Calculated properties

| crystal | system | functional | remark | log10(R_W(110)/R_Si3N4) for uptake at 150 °C | log10(R_W(110)/R_Si3N4) for uptake at 250 °C | log10(R_W(110)/R_Si3N4) for uptake at 350 °C |
|---|---|---|---|---|---|---|
| bare W(110) vs. amorphous Si3N4 (4.3 nm⁻² NH2, 4.3 nm⁻² NH) | initial uptake of (cyclopentadienyl)trimethoxohafnium after the inhibitor aniline (100 Pa; a full layer wherever it stays), precursor pressure at the surface 10 Pa | transition-state theory on optB88-vdW//r2SCAN+rVV10 (no better than guessing on published processes) | r2SCAN+rVV10 missed its lab check on sticking probabilities; first steps on ideal surfaces, not a film's selectivity; one patch of a glass that a learned potential made; the slab has a lower form; this approach missed its lab check on selectivity; uptake on W(110) is rough | -0.6 | -1.5 | -1.7 |